Calculated properties

oxygen on +2%-strained Ag_ML/Ir(111) was studied in PET-MAD (a learned potential), where its O adsorption energy at 1/4 ML equals -1.29 eV, its O adsorption energy from 1/4 to 1/2 ML equals 0.0767 eV, its O adsorption energy from 1/2 to 1 ML equals 1.21 eV and its upright O vibration at 1/4 ML equals 428 cm⁻¹.

oxygen on Al(111) at -2% strain was studied in PET-MAD (a learned potential), where its O adsorption energy at 1/4 ML equals -5.40 eV, its O adsorption energy from 1/4 to 1/2 ML equals -5.55 eV, its O adsorption energy from 1/2 to 1 ML equals -5.87 eV and its upright O vibration at 1/4 ML equals 417 cm⁻¹.

Within BEEF-vdW (VASP), an oxygen adlayer on Cu(111) is found to have a O adsorption energy at 1/4 ML of -1.40 eV, a O adsorption energy from 1/4 to 1/2 ML of -0.0895 eV, a O adsorption energy from 1/2 to 1 ML of 1.27 eV, a change in work function at 1/4 ML of 1.07 eV and a upright O vibration at 1/4 ML of 442 cm⁻¹.

oxygen on Nb(110) was studied in r²SCAN (our DFT code, free layers: 2, k points: 12, layers: 4, vacuum ang: 18), where its O adsorption energy at 1/4 ML equals -4.98 eV and its change in work function at 1/4 ML equals -0.16 eV.